Calculated properties

Within rev-vdW-DF2, neutral C_i in GaCu3Pd4 (space group No. 139) (vs. pure elements, 32 atoms/cell) (remark: doubtful: it includes the strain energy of another functional's geometry) is found to have a defect formation energy of 3.28 eV.